Simulation summary

We ran r²SCAN on HSE06 geometries on a missing aluminum atom complexed with a silicon substitutional on aluminum in 2H-AlN (charge +1, spin 3/2, about C1 symmetry, nucleus: Al with 4 N at 1.86 to 1.92 Å, 4.6 Å from the atom with the most spin) (remark: the ground state is unsure; the isotropic part lacks core polarization) and found that its isotropic ²⁷Al hyperfine coupling a is -9.80 MHz and its axial ²⁷Al hyperfine coupling b (A∥ = a + 2b) is 0.26 MHz.